First-principles data

Crystal & Space group & Theory & Result \\
\hline
Ba2AmTeO6 & R-3 & DFT-r2SCAN & size of the spin moment per americium atom with spin-orbit interaction included 5.12 μ_B; total spin mag. moment incl. SO coupling 5.83 μB per formula unit \\
rhombohedral CrCs2O12Pu3 & R-3m & DFT-r2SCAN & size of the spin moment per chromium atom with spin-orbit interaction included 2.16 μ_B; total spin mag. moment incl. SO coupling 7.73 μB per formula unit \\
rhombohedral NiO2Sb & R-3m & r2SCAN+U & size of the spin moment per nickel atom with spin-orbit interaction included 1.67 μ_B \\
monoclinic Pu2SbSe6Tl3 & C2/m & r2SCAN+rVV10 & size of the spin moment per plutonium atom with spin-orbit interaction included 4.64 μ_B \\
Sc2Zr3Sb3 & P63/mcm & DFT-r2SCAN & size of the spin moment per scandium atom with spin-orbit interaction included 0.34 μ_B \\
monoclinic Co2IrO9Sr3 & C2 & r2SCAN+U & size of the spin moment per cobalt atom with spin-orbit interaction included 2.81 μ_B; size of the spin moment per iridium atom with spin-orbit interaction included 1.09 μ_B \\
Cs2PaNpSe4 & P2/m & r2SCAN+rVV10 & size of the spin moment per protactinium atom with spin-orbit interaction included 1.17 μ_B; size of the spin moment per neptunium atom with spin-orbit interaction included 3.66 μ_B \\
tetragonal Fe7Ir & I4/mmm & DFT-r2SCAN & size of the spin moment per iridium atom with spin-orbit interaction included 0.72 μ_B; total spin mag. moment incl. SO coupling 19.93 μB per formula unit \\
tetragonal AmBi2BrO4 & P4/mmm & DFT-r2SCAN & size of the spin moment per americium atom with spin-orbit interaction included 5.31 μ_B \\
Am6TeO12 & R-3 & DFT-r2SCAN & size of the spin moment per americium atom with spin-orbit interaction included 5.13 μ_B; total spin mag. moment incl. SO coupling 35.01 μB per formula unit \\
BiMn4Se8 & R-3m & r2SCAN+rVV10 & size of the spin moment per bismuth atom with spin-orbit interaction included 0.15 μ_B; size of the spin moment per selenium atom with spin-orbit interaction included 0.13 μ_B; total spin mag. moment incl. SO coupling 14.92 μB per formula unit \\
monoclinic CrI6Mg2 & C2/m & r2SCAN+U+rVV10 & size of the spin moment per chromium atom with spin-orbit interaction included 3.76 μ_B \\
monoclinic BaCuNpS4 & P2_1/m & DFT-r2SCAN & size of the spin moment per neptunium atom with spin-orbit interaction included 2.93 μ_B; total spin mag. moment incl. SO coupling 3.11 μB per formula unit \\
K5AmTaP4 & Cc & r2SCAN+rVV10 & size of the spin moment per americium atom with spin-orbit interaction included 6.28 μ_B; total spin mag. moment incl. SO coupling 6.85 μB per formula unit \\
TlAgCu2F8 & I422 & DFT-r2SCAN & size of the spin moment per copper atom with spin-orbit interaction included 0.74 μ_B \\
Np(PO4)F & C2/m & DFT-r2SCAN & size of the spin moment per neptunium atom with spin-orbit interaction included 2.47 μ_B \\